First-principles data

According to DFT-r2SCAN, Nb₃V₈Ru [R3m] has a volume of 14.7 Å³/atom.

At the r2SCAN+rVV10 level, CsKNaAs [P3̄m1] shows a volume of 35.5 Å³/atom.